PBEsol on HSE06 geometries run on monoclinic ZrO2 [P2_1/c, no. 14], Cr_{Zr}, charge -1, spin 3/2, about C1 symmetry, nucleus: Zr with 7 O at 2.05 to 2.27 Å, 3.12 Å from the atom with the most spin (remark: hardly checked against measurements for such a metal; the isotropic part is numerically unsure by about 3 MHz; the isotropic part lacks core polarization) finished: ⁹¹Zr isotropic hyperfine coupling constant = -4.84 MHz